{"formula": "silanol-terminated SiO2(101) in the α-cristobalite structure, α_OH = 4.9 OH/nm² (single silanols only)", "case": "reaction O-GaEt2* → O-GaHEt* + CH2=CH2 (β-hydride elimination; following O-H* + GaEt3 → O-GaEt2* + C2H6; the grafted Ga is bonded to one O and one OH of the surface), 1.63 nm² surface cell", "xc": "transition-state theory on ωB97M-V//r²SCAN+rVV10 with a CCSD(T) cluster correction", "remark": "not checked against measurements", "log10 k (k in s⁻¹) at 100 °C": -14.9, "log10 k (k in s⁻¹) at 200 °C": -9.0, "log10 k (k in s⁻¹) at 300 °C": -5.1, "log10 k (k in s⁻¹) at 400 °C": -2.3}